Task: estimate the r2SCAN+rVV10 result for the reaction O-SnBr3* + H2O → O-SnBr2(OH)* + HBr (co-reactant's ligand exchange; following O-H* + SnBr4 → O-SnBr3* + HBr; the grafted Sn is bonded to one O of the surface) on α-cristobalite SiO2(101) surface with 4.9 single silanol groups/nm² (1.63 nm² cell).
Answer: highest occupied level of the slab (after the step, with any gaseous product gone, relative to vacuum) -7.99 eV, lowest unoccupied level of the slab (after the step, with any gaseous product gone, relative to vacuum) -3.74 eV and change in the cell's outward dipole (after the step, with any gaseous product gone, from the surface before the step) -0.08 e Å